DFT results

## one additional Cl atom incorporated in an amorphous MoN matrix, mean over cells, without zero-point energy
RPBE on rescaled r2SCAN geometries results
remark: not checked against measurements; leaves out a cell with no converged saddle; for H in metallic glasses such barriers are mostly above the measured ones; a learned potential made the glass
activation energy for permeation per atom relative to Cl2 gas: 3.60 eV

## an extra Cl atom in amorphous Ti35Si22N43, in one cell, at the highest saddle of the easiest endless path, with nearby atoms Ti 2.37, Ti 2.38, N 2.42, N 2.42, Ti 2.44, N 2.49, Ti 2.55 Å away, without zero-point energy
RPBE on rescaled r2SCAN geometries results
remark: not checked against measurements; for H in metallic glasses such barriers are mostly above the measured ones; a learned potential made the glass
activation energy for permeation per atom relative to Cl2 gas: 3.11 eV

## one additional H atom incorporated in an amorphous Ni50Zr50 matrix, in one cell, at the highest saddle of the easiest endless path, with nearby atoms Ni 1.65, Zr 2.06, Zr 2.08, Zr 2.14 Å away, without zero-point energy
DFT (r2SCAN) results
remark: this method missed its lab check on diffusion barriers; for H in metallic glasses such barriers are mostly above the measured ones; a learned potential made the glass
activation energy for permeation per atom relative to H2 gas: -0.23 eV

## one additional O atom incorporated in an amorphous Ti37Al27C36 matrix, in one cell, at the highest saddle of the easiest endless path, with nearby atoms Al 1.75, Al 1.79, Ti 1.98 Å away, without zero-point energy
DFT (r2SCAN) results
remark: not checked against measurements; for H in metallic glasses such barriers are mostly above the measured ones; a learned potential made the glass
permeation activation energy EP per atom relative to O2 gas in its triplet state: -3.20 eV
diffusion barrier: 1.97 eV

## one additional H atom incorporated in an amorphous Ta4N5 matrix, in one cell, at the highest saddle of the easiest endless path, with nearby atoms Ta 1.72, Ta 1.80, Ta 2.00 Å away, without zero-point energy
PBEsol on rescaled r2SCAN geometries results
remark: not checked against measurements; for H in metallic glasses such barriers are mostly above the measured ones; a learned potential made the glass
activation energy for permeation per atom relative to H2 gas: 1.13 eV
diffusion barrier: 1.68 eV

## one additional F atom incorporated in an amorphous Ti35Si22N43 matrix, in one cell, at the highest saddle of the easiest endless path, with nearby atoms Ti 1.99, Ti 2.00, Si 2.40 Å away, without zero-point energy
DFT (r2SCAN) results
remark: not checked against measurements; for H in metallic glasses such barriers are mostly above the measured ones; a learned potential made the glass
activation energy for permeation per atom relative to F2 gas: -2.05 eV
diffusion barrier: 2.62 eV

## one additional C atom incorporated in an amorphous W2N matrix, in one cell, at the highest saddle of the easiest endless path, with nearby atoms W 1.97, W 2.05, W 2.13, W 2.13, W 2.13 Å away, without zero-point energy
RPBE on rescaled r2SCAN geometries results
remark: not checked against measurements; for H in metallic glasses such barriers are mostly above the measured ones; a learned potential made the glass
activation energy of permeation (per atom, from diamond): 2.07 eV
diffusion barrier: 2.32 eV

## one additional H atom incorporated in an amorphous Ti35Al15N50 matrix, mean over cells, without zero-point energy
RPBE on rescaled r2SCAN geometries results
remark: not checked against measurements; one hop may have a higher saddle; for H in metallic glasses such barriers are mostly above the measured ones; a learned potential made the glass
activation energy for permeation per atom relative to H2 gas: 1.42 eV
diffusion barrier: 1.82 eV

## an extra O atom in amorphous Ta2N, mean over cells, without zero-point energy
PBEsol on rescaled r2SCAN geometries results
remark: not checked against measurements; for H in metallic glasses such barriers are mostly above the measured ones; a learned potential made the glass
permeation activation energy EP per atom relative to O2 gas in its triplet state: -2.09 eV

## one additional Cl atom incorporated in an amorphous Ta2N matrix, in one cell, at the highest saddle of the easiest endless path, with nearby atoms Ta 2.34, Ta 2.38, Ta 2.46, Ta 2.48, Ta 2.57, N 2.68, Ta 2.77, Ta 2.89 Å away, without zero-point energy
PBEsol on rescaled r2SCAN geometries results
remark: not checked against measurements; for H in metallic glasses such barriers are mostly above the measured ones; a learned potential made the glass
activation energy for permeation per atom relative to Cl2 gas: 2.83 eV

## one additional O atom incorporated in an amorphous Ta4N matrix, mean over cells, without zero-point energy
PBEsol on rescaled r2SCAN geometries results
remark: not checked against measurements; for H in metallic glasses such barriers are mostly above the measured ones; a learned potential made the glass
permeation activation energy EP per atom relative to O2 gas in its triplet state: -2.25 eV

## one additional H atom incorporated in an amorphous Pd80Si20 matrix, mean over cells, without zero-point energy
RPBE on rescaled r2SCAN geometries results
remark: the same calculation in r2SCAN missed its lab check on diffusion barriers; for H in metallic glasses such barriers are mostly above the measured ones; a learned potential made the glass
activation energy for permeation per atom relative to H2 gas: 0.32 eV
diffusion barrier: 0.31 eV

## an extra O atom in amorphous Ti42Si8N50, in one cell, at the highest saddle of the easiest endless path, with nearby atoms Ti 1.88, Ti 2.02, Si 2.25 Å away, without zero-point energy
RPBE on rescaled r2SCAN geometries results
remark: not checked against measurements; for H in metallic glasses such barriers are mostly above the measured ones; a learned potential made the glass
permeation activation energy EP per atom relative to O2 gas in its triplet state: -1.39 eV
diffusion barrier: 2.76 eV

## one additional H atom incorporated in an amorphous Ta36Si14N50 matrix, in one cell, at the highest saddle of the easiest endless path, with nearby atoms Si 1.56, Ta 1.81, Ta 1.84 Å away, without zero-point energy
DFT (r2SCAN) results
remark: not checked against measurements; for H in metallic glasses such barriers are mostly above the measured ones; a learned potential made the glass
activation energy for permeation per atom relative to H2 gas: 1.51 eV
diffusion barrier: 2.35 eV

## one additional H atom incorporated in an amorphous TaN matrix, in one cell, at the highest saddle of the easiest endless path, with nearby atoms N 1.31, Ta 1.90, Ta 2.38 Å away, without zero-point energy
PBEsol on rescaled r2SCAN geometries results
remark: not checked against measurements; for H in metallic glasses such barriers are mostly above the measured ones; a learned potential made the glass
activation energy for permeation per atom relative to H2 gas: 0.96 eV
diffusion barrier: 1.54 eV

## an extra C atom in amorphous Ta36Si14N50, in one cell, at the highest saddle of the easiest endless path, with nearby atoms N 1.42, Si 1.83, Ta 2.10, Ta 2.11, Ta 2.26 Å away, without zero-point energy
PBEsol on rescaled r2SCAN geometries results
remark: not checked against measurements; for H in metallic glasses such barriers are mostly above the measured ones; a learned potential made the glass
activation energy of permeation (per atom, from diamond): 2.81 eV

## an extra H atom in amorphous Pd78Cu6Si16, in one cell, at the highest saddle of the easiest endless path, with nearby atoms Cu 1.67, Pd 1.70, Pd 1.76 Å away, without zero-point energy
RPBE on rescaled r2SCAN geometries results
remark: the same calculation in r2SCAN missed its lab check on diffusion barriers; for H in metallic glasses such barriers are mostly above the measured ones; a learned potential made the glass
activation energy for permeation per atom relative to H2 gas: 0.25 eV
diffusion barrier: 0.31 eV

## one additional O atom incorporated in an amorphous W2C matrix, in one cell, at the highest saddle of the easiest endless path, with nearby atoms W 1.95, W 1.99, W 2.07, W 2.38, W 2.47 Å away, without zero-point energy
PBEsol on rescaled r2SCAN geometries results
remark: not checked against measurements; for H in metallic glasses such barriers are mostly above the measured ones; a learned potential made the glass
permeation activation energy EP per atom relative to O2 gas in its triplet state: 0.29 eV
diffusion barrier: 2.19 eV

## an extra O atom in amorphous WSi2, in one cell, at the highest saddle of the easiest endless path, with nearby atoms Si 1.63, W 2.09, Si 2.14 Å away, without zero-point energy
DFT (r2SCAN) results
remark: not checked against measurements; for H in metallic glasses such barriers are mostly above the measured ones; a learned potential made the glass
permeation activation energy EP per atom relative to O2 gas in its triplet state: -0.76 eV
diffusion barrier: 2.23 eV

## one additional Cl atom incorporated in an amorphous WN matrix, mean over cells, without zero-point energy
DFT (r2SCAN) results
remark: not checked against measurements; leaves out a cell with no converged saddle; for H in metallic glasses such barriers are mostly above the measured ones; a learned potential made the glass
activation energy for permeation per atom relative to Cl2 gas: 4.99 eV

## one additional H atom incorporated in an amorphous WN matrix, in one cell, at the highest saddle of the easiest endless path, with nearby atoms N 1.42, W 1.83, W 2.03 Å away, without zero-point energy
RPBE on rescaled r2SCAN geometries results
remark: not checked against measurements; for H in metallic glasses such barriers are mostly above the measured ones; a learned potential made the glass
activation energy for permeation per atom relative to H2 gas: 1.05 eV
diffusion barrier: 1.16 eV

## one additional O atom incorporated in an amorphous W36Si14N50 matrix, in one cell, at the highest saddle of the easiest endless path, with nearby atoms Si 1.64, Si 1.66, N 2.16 Å away, without zero-point energy
RPBE on rescaled r2SCAN geometries results
remark: not checked against measurements; for H in metallic glasses such barriers are mostly above the measured ones; a learned potential made the glass
permeation activation energy EP per atom relative to O2 gas in its triplet state: 0.15 eV
diffusion barrier: 3.36 eV

## one additional O atom incorporated in an amorphous Ta50N32O18 matrix, in one cell, at the highest saddle of the easiest endless path, with nearby atoms Ta 1.93, Ta 1.97, Ta 2.30, Ta 2.41 Å away, without zero-point energy
RPBE on rescaled r2SCAN geometries results
remark: not checked against measurements; the chain of hops may not join up in DFT; exchange with the host's own atoms wasn't searched, and may be easier; for H in metallic glasses such barriers are mostly above the measured ones; a learned potential made the glass
permeation activation energy EP per atom relative to O2 gas in its triplet state: -2.10 eV
diffusion barrier: 1.48 eV

## one additional O atom incorporated in an amorphous Ru72B28 matrix, in one cell, at the highest saddle of the easiest endless path, with nearby atoms Ru 1.94, Ru 1.95, Ru 2.00, Ru 2.46 Å away, without zero-point energy
PBEsol on rescaled r2SCAN geometries results
remark: not checked against measurements; for H in metallic glasses such barriers are mostly above the measured ones; a learned potential made the glass
permeation activation energy EP per atom relative to O2 gas in its triplet state: 1.03 eV
diffusion barrier: 1.53 eV

## an extra C atom in amorphous TaN, in one cell, at the highest saddle of the easiest endless path, with nearby atoms N 1.37, Ta 2.04, Ta 2.26, Ta 2.27 Å away, without zero-point energy
RPBE on rescaled r2SCAN geometries results
remark: not checked against measurements; for H in metallic glasses such barriers are mostly above the measured ones; a learned potential made the glass
activation energy of permeation (per atom, from diamond): 3.34 eV
diffusion barrier: 3.44 eV

## one additional C atom incorporated in an amorphous Ti42Si8N50 matrix, in one cell, at the highest saddle of the easiest endless path, with nearby atoms N 1.86, Ti 1.98, Ti 2.00, Ti 2.10, Ti 2.50 Å away, without zero-point energy
PBEsol on rescaled r2SCAN geometries results
remark: not checked against measurements; the glass itself settled at a saddle, which makes this unsure; for H in metallic glasses such barriers are mostly above the measured ones; a learned potential made the glass
activation energy of permeation (per atom, from diamond): 3.23 eV
diffusion barrier: 3.48 eV

## one additional O atom incorporated in an amorphous Ta50C25N25 matrix, in one cell, at the highest saddle of the easiest endless path, with nearby atoms Ta 1.92, Ta 2.01, Ta 2.09 Å away, without zero-point energy
PBEsol on rescaled r2SCAN geometries results
remark: not checked against measurements; a saddle's energy may be too low, if the glass itself settled; for H in metallic glasses such barriers are mostly above the measured ones; a learned potential made the glass
permeation activation energy EP per atom relative to O2 gas in its triplet state: -1.42 eV
diffusion barrier: 2.61 eV

## an extra F atom in amorphous TaN, in one cell, at the highest saddle of the easiest endless path, with nearby atoms Ta 2.07, N 2.21, N 2.22, N 2.22, Ta 2.22 Å away, without zero-point energy
RPBE on rescaled r2SCAN geometries results
remark: not checked against measurements; an unconverged hop may be higher; for H in metallic glasses such barriers are mostly above the measured ones; a learned potential made the glass
activation energy for permeation per atom relative to F2 gas: -0.60 eV
diffusion barrier: 2.80 eV

## one additional O atom incorporated in an amorphous Ir45Ta55 matrix, mean over cells, without zero-point energy
PBEsol on rescaled r2SCAN geometries results
remark: not checked against measurements; for H in metallic glasses such barriers are mostly above the measured ones; a learned potential made the glass
permeation activation energy EP per atom relative to O2 gas in its triplet state: -1.54 eV

## an extra O atom in amorphous Ta50Si20N30, mean over cells, without zero-point energy
RPBE on rescaled r2SCAN geometries results
remark: not checked against measurements; for H in metallic glasses such barriers are mostly above the measured ones; a learned potential made the glass
permeation activation energy EP per atom relative to O2 gas in its triplet state: -0.75 eV

## an extra Cl atom in amorphous Ta4N5, in one cell, at the highest saddle of the easiest endless path, with nearby atoms Ta 2.47, N 2.53, N 2.55, Ta 2.55, N 2.58, Ta 2.60, Ta 2.78, N 2.81, Ta 2.81, Ta 2.96 Å away, without zero-point energy
RPBE on rescaled r2SCAN geometries results
remark: not checked against measurements; an unconverged hop may be higher; for H in metallic glasses such barriers are mostly above the measured ones; a learned potential made the glass
activation energy for permeation per atom relative to Cl2 gas: 3.23 eV

## an extra F atom in amorphous WN, mean over cells, without zero-point energy
DFT (r2SCAN) results
remark: not checked against measurements; a cell of the glass isn't fully settled; for H in metallic glasses such barriers are mostly above the measured ones; a learned potential made the glass
activation energy for permeation per atom relative to F2 gas: -0.06 eV
diffusion barrier: 2.76 eV